Calculated properties

Ru(0001)-(2×2) with 0.25 ML of O in hcp sites, surface Ru atom (bonded to H and 9 Ru; 1.2 Å below the adsorbate-free surface's top heavy atom) beside the adsorbed product of the step Hf(NMe2)4 → Hf(NMe2)3* + NMe2*, adsorbed at an areal density of 0.99/nm² by r2SCAN ΔSCF on r2SCAN+rVV10 geometries (remark: its lab check passed, but had no case like this; the product may have lower forms) => Ru 3d5/2 binding energy (referenced to the Fermi level, calibrated to one measured line) 279.51 eV, ΔBE(Ru 3d5/2) vs. the substrate peak -0.49 eV, Ru 3d5/2 BE shift from the substrate line (initial-state part only) -0.45 eV, final-state relaxation term in BE(Ru 3d5/2) − BE(substrate Ru 3d5/2) -0.04 eV
clean (110) surface of RuAl, surface Ru atom (bonded to 6 Al and 4 Ru, and to Cl of the adsorbate; 0.1 Å above the adsorbate-free surface's top heavy atom; one of 3 alike) beside reacted GeCl4 (split into ClGe (on Ru) and 3 × Cl (on Al and Ru)), adsorbed at an areal density of 1.00/nm² by RPBE ΔSCF on r2SCAN+rVV10 geometries (remark: its lab check passed, but had no case like this; its calibration, in a metal, may not carry over; other products may be lower) => Ru 3d5/2 binding energy (referenced to the Fermi level, calibrated to one measured line) 278.72 eV